Computed values

r2SCAN gives BeMg₂CdTe₄ (Cm) a static dielectric constant of 8.6.